* rhombohedral GaInZnO₄ (R3m), P incorporated on the O sublattice, ordered cell, site: O (nearest neighbors 3 Ga, 1 Zn), charge state: +1, P off-site after relaxation, carrier scattering excluded, directional avg.: PBEsol (partly with r2SCAN force constants) + T-matrix and Boltzmann transport (remark: the same calculation in r2SCAN missed its lab check on dopants that give free carriers; the defect's scattering is probably a little low; the real, disordered material conducts heat much less well) lattice thermal conductivity (LTC) with 1 × 10^17 defects/cm^3 at T = 300 K 23.2 W m-1 K-1, lattice thermal conductivity at 300 K for a defect concentration of 1 × 10¹⁸ cm⁻³ 23.1 W m-1 K-1, phonon contribution to the thermal conductivity at 300 K with 1 × 10¹⁹ defects per cm³ 22.2 W m-1 K-1, lattice thermal conductivity at 300 K for a defect concentration of 1 × 10²⁰ cm⁻³ 17.6 W m-1 K-1, lattice thermal conductivity κL (300 K, 1e21 defects/cm³) 9.54 W m-1 K-1
* a-SiO₂ with a surface OH coverage of 4.1 per nm², (diisopropylamino)silane adsorbed, cell footprint 1.45 nm²: optB88-vdW//r2SCAN+rVV10 (remark: not checked against measurements; one patch of a glass that a learned potential made; the reference surface relaxed to a lower form; the slab has a lower form) molecular adsorption energy (negative if bound) -1.37 eV
* Y,Sc-codoped polar orthorhombic (Pca2_1) ZrO₂ with Y on 3.12% and Sc on 3.12% of the cation sites and compensating vacancies on 1.56% of the O sites, fully relaxed, one Zr₃₀YScO₆₃ SQS, uniform shift-across (SA) switching path through Pbcm, O passing through the cation planes: r2SCAN+rVV10 (remark: this method missed its lab check; real films switch at far lower fields) intrinsic coercive field from the maximum slope of the switching path, forward 14.9 MV/cm, homogeneous-switching coercive field from the path's steepest slope, backward 14.2 MV/cm
* fluorinated (1̄11) surface of monoclinic HfO₂ with 18.3 F atoms per nm², reaction Hf* + F* + Hhfac(g) → Hf(hfac)* + HF(g) at a top Hf atom (originally bonded to already come out onto the surface, 6.3 Å from its site, and has 6 F), 1.31 nm² supercell with the surface rebuilt: RPBE//r2SCAN+rVV10 (remark: not checked against measurements; the surface has many rebuilt forms, and lower ones may exist; the surface is metastable, as it has a lower form) ΔE_uptake of the ligand 1.41 eV
* bare Si(100), with buckled dimers (p(2×2)), N atom (bonded to H, N and C) of intact adsorbed benzotriazole, coverage 0.85 per nm²: HSE06 ΔSCF on r2SCAN+rVV10 geometries (remark: its lab check passed, but had no case like this; less sure, as electrons probably drifted into a level that the hole pulls down) N 1s core ionization energy (relative to the vacuum level of the surface with no adsorbate, calibrated using one experimental peak) 407.08 eV
* CH₂CHCHCH₂ + O → CH₂CHCCH₂ + OH reaction with all species adsorbed on Ru(101̄5): harmonic transition-state theory on RPBE//rev-vdW-DF2 log10 of the site-normalized forward rate constant in s⁻¹ at unit coverages, 200 °C -11.5, log10 of the site-normalized forward rate constant in s⁻¹ at unit coverages, 300 °C -7.2, log10 of the site-normalized forward rate constant in s⁻¹ at unit coverages, 400 °C -4.2, log10 of the site-normalized backward rate constant in s⁻¹ at unit coverages, 300 °C 0.0
* surface reaction ZnF(ads) + H(ads) → Zn(ads) + HF(ads) on Mo(110): RPBE//rev-vdW-DF2 (remark: this method puts whole depositions too far uphill) ΔE of reaction with adsorbates at infinite separation 1.21 eV
* rhombohedral LaAlO3 (R-3c), Ru on Al's site: r2SCAN with HSE06 band edges (remark: such peaks were too low in GaN) luminescence band maximum for radiative capture of a hole by the defect with charge 0 1.93 eV
* wurtzite AlN with B on 8.33% of the cation sites, (0001) film at -3% biaxial strain, one quasi-random Al44B4N48 cell: DFT-LDA (remark: not checked against measurements) longitudinal acoustic velocity along c (open circuit) 11.71 km s⁻¹